| crystal | case | method | remark | dNN of Ir [Å] |
|---|---|---|---|---|
| Ir_i in amorphous TiSi₂O₆ | charge -1, mean over cells' lowest sites | DFT (r2SCAN) | this method missed its lab check; a learned potential made the glass | 1.93 |
| Ir_i in amorphous CaMgSi₂O₆ | charge -1, mean over cells' lowest sites | DFT (r2SCAN) | this method missed its lab check; a learned potential made the glass | 2.01 |